DFT results

crystal; space group; method; remark; result
NaGdIrH6; F-43m; r2SCAN; the magnetic order is undecided; "largest local moment 6.88 μB; J_s 0.00 T; magnitude of the spin polarisation of the Fermi-level density of states 0.0 %; energetic preference for ferromagnetism over the lowest-lying alternative ordering -4 meV per magnetic atom"
Cr1 F3 Mo1 O3; No. 146; r2SCAN+U; -; "largest local moment 2.36 μB; J_s 0.00 T; energetic preference for ferromagnetism over the lowest-lying alternative ordering -3.7 meV per magnetic atom"